r2SCAN meta-GGA predicts that ScCoRuAl in F-43m, cubic has a shortest Co–Al bond length of 2.64 Å and a shortest Sc–Ru bond length of 2.64 Å.